First-principles data

Rb3Ba4AgHf2Zr2Nb4O24 (Cmm2)
functional: r2SCAN meta-GGA
shear modulus: 100 GPa

AgCuHgZnBr6 (C2)
functional: r2SCAN+rVV10
shear modulus: 5.6 GPa
modulus of elasticity: 15.4 GPa

Mg3Ta3Au4 (P4/mmm, no. 123)
functional: r2SCAN meta-GGA
shear modulus: 51 GPa
modulus of elasticity: 134 GPa

HfZrRu2 (Fm-3m, no. 225)
functional: r2SCAN meta-GGA
shear modulus: 101 GPa
modulus of elasticity: 259 GPa

Mn3CoPd2 (P-3m1, no. 164)
functional: r2SCAN meta-GGA
shear modulus: 72 GPa
modulus of elasticity: 187 GPa

CaMg2Bi6 (R-3m, no. 166), no spin
functional: r2SCAN+rVV10
shear modulus: 21.6 GPa
modulus of elasticity: 55.4 GPa

monoclinic terbium orthoniobate
functional: r2SCAN meta-GGA
shear modulus: 63 GPa
modulus of elasticity: 167 GPa

SnGeTe2 (R3m)
functional: r2SCAN meta-GGA
shear modulus: 21 GPa
modulus of elasticity: 51 GPa

SrSnV2WO11 (Cc, no. 9)
functional: r2SCAN meta-GGA
shear modulus: 34 GPa
modulus of elasticity: 85 GPa

Mg2TiCl6 (Pnnm, no. 58)
functional: r2SCAN+U+rVV10
shear modulus: 24 GPa
modulus of elasticity: 61 GPa

Sc7MoN8 (P4/mmm, no. 123)
functional: DFT (PBEsol)
shear modulus: 178 GPa
modulus of elasticity: 425 GPa

CoPtP3S (P21, no. 4), no spin
functional: r2SCAN meta-GGA
shear modulus: 128 GPa
modulus of elasticity: 307 GPa

BiScSe2 (R-3m, no. 166)
functional: r2SCAN+rVV10
shear modulus: 18 GPa
modulus of elasticity: 49 GPa

LaWB4 (Pbam, no. 55)
functional: r2SCAN meta-GGA
shear modulus: 177 GPa
modulus of elasticity: 411 GPa

Ti2SiC3 (R3m, no. 160)
functional: r2SCAN meta-GGA
shear modulus: 153 GPa
modulus of elasticity: 378 GPa

vanadium oxysulfate (C2, no. 5)
functional: r2SCAN+U
shear modulus: 52 GPa
modulus of elasticity: 117 GPa

PtAlGe (F-43m)
functional: r2SCAN meta-GGA
shear modulus: 29 GPa
modulus of elasticity: 81.4 GPa

RbV3Mo2O14 (Cm, no. 8)
functional: r2SCAN meta-GGA
shear modulus: 22 GPa
modulus of elasticity: 57 GPa

ZnHfF6 (R-3)
functional: r2SCAN meta-GGA
shear modulus: 23 GPa
modulus of elasticity: 44 GPa

Nd3Th4N7 (R3)
functional: r2SCAN meta-GGA
shear modulus: 92 GPa
modulus of elasticity: 234 GPa

LiCuIn2Te4 (I-4, no. 82)
functional: r2SCAN meta-GGA
shear modulus: 16 GPa
modulus of elasticity: 42 GPa